Q: What does r2SCAN give for the Li-Sn compound Li3Sn (Fm-3m, #225) (metal: Li, role: anode, start: crystal)?
A: The capacity for Li down to 0.05 V is 240 mAh/g and the change of volume with Li down to 0.05 V is 34 %.